{"formula": "Ti₆NiBi₂", "sg": "P-62m", "xc": "PET-OMat-S (machine-learned potential)", "bulk modulus B [GPa]": 104}
{"formula": "Lu2Ir5B4", "sg": "Fmmm", "xc": "HSEsol+SOC", "calculated band gap [eV]": 0.00}
{"formula": "ScIn₂Ga₂N₅", "sg": "R3m", "xc": "HSE06", "calculated direct gap Eg,dir [eV]": 1.627}
{"formula": "YAlCl₆", "sg": "C2", "case": "-2% equibiaxial strain in (001)", "xc": "HSE06+D3", "conduction-band effective mass [m_e]": 1.10}
{"formula": "Sr₂SeI₂", "sg": "P-3m1", "xc": "MVS", "conduction-band effective mass [m_e]": 0.56}
{"formula": "TaAgCu4", "sg": "F-43m", "xc": "r2SCAN", "ΔHf [eV atom⁻¹]": 0.11}
{"formula": "CdBe₃S₃Se", "sg": "Pmm2", "xc": "HSE06", "calculated band gap [eV]": 3.58}
{"formula": "TaCr₆Ge₆", "sg": "P6/mmm", "xc": "SCAN", "calculated band gap [eV]": 0.00}